We ran HSE06 on the (C_O + C_O) complex in monoclinic hafnium dioxide (P2_1/c) (charge +1, spin 1/2, on the O site with 3 Hf at a mean 2.08 Å and the O site with 3 Hf at a mean 2.08 Å, about C1 symmetry, nucleus: Hf with 5 O at 2.08 to 2.18 Å and 2 C at 2.22 to 2.29 Å, 2.29 Å from the atom with the most spin) (remark: hardly checked against measurements for such a metal; the orbital term is left out, and may be large; the isotropic part lacks core polarization) and found that its principal ¹⁷⁷Hf hyperfine value (smallest in size) is 6.48 MHz, its principal ¹⁷⁷Hf hyperfine value (middle in size) is -35.4 MHz and its principal ¹⁷⁷Hf hyperfine value (largest in size) is -47.5 MHz.